{"compound": "HfCo₆Ga₅ intermetallic", "space_group": "Cmmm, #65", "method": "PBEsol", "longitudinal wave velocity of the polycrystalline aggregate [km s⁻¹]": 5.175, "S-wave velocity of the polycrystalline material [km s⁻¹]": 2.406, "Debye temperature (elastic) [K]": 351.9}
{"compound": "FeCo6Ni2", "space_group": "Immm", "method": "PBEsol", "longitudinal wave velocity of the polycrystalline aggregate [km s⁻¹]": 6.347, "S-wave velocity of the polycrystalline material [km s⁻¹]": 3.357, "Debye temperature (elastic) [K]": 510.3}